Computed values

When cubic ZnO2 is calculated with PBEsol, the density is 5.61 g/cm³ and the energy above competing phases is 221 meV/atom. Measurements on ZnO2 (Pa-3) find a density of 5.5 g/cm³.
When MgZnTe2 (P-4m2) is calculated with HSEsol, the net magnetic moment is 0.00 μB/atom.
When the tetragonal scandium platinum silicide ScPt5Si(001) surface (#123) is calculated with PBEsol, the surface energy is 2.10 J/m2.
We ran r2SCAN on orthorhombic calcium magnesium oxide CaMg3O4 (#65) and found that its density is 3.51 g/cm³, its energy above competing phases is 97 meV/atom and its cohesive energy is 5.26 eV/atom.
We ran HSE06 on monoclinic niobium vanadium oxide NbV3O10 (#4) and found that its calculated band gap is 3.00 eV.
When trigonal palladium rhodium telluride PdRhTe2 (#164) is calculated with r2SCAN, the volume is 21.0 Å³/atom.
We ran r2SCAN on CsHf2Ti4GaSi9Te2 (P-4m2) and found that its formation energy is -0.64 eV/atom.
We ran r2SCAN on rhombohedral Ba2Mg2As2Se (#166) and found that its volume is 29.7 Å³/atom.
When Cr11FeSi24 (C222) is calculated with r2SCAN, the density is 5.18 g/cm³, the energy above competing phases is 53 meV/atom and the cohesive energy is 4.52 eV/atom.
When the triclinic Hf10TaNbSi20As4(100) surface (#2) is calculated with the study of adsorption in HSE06+D4 (starting from r2SCAN's structures), the adsorption energy of H by HSE06+D4 is -0.53 eV, the adsorption energy of OH by HSE06+D4 is 0.12 eV and the adsorption energy of H less that of OH by HSE06+D4 is -0.65 eV.
When rhombohedral YAl(BO3)2 (#148) is calculated with HSE06, the calculated least direct gap is 7.51 eV, the calculated band gap with spin-orbit coupling is 7.41 eV, the density is 3.99 g/cm³ and the energy above competing phases is 20 meV/atom.
When orthorhombic potassium zinc tungsten oxide K3ZnW2O9 (#67) is calculated with r2SCAN+U, the formation energy is -1.98 eV/atom.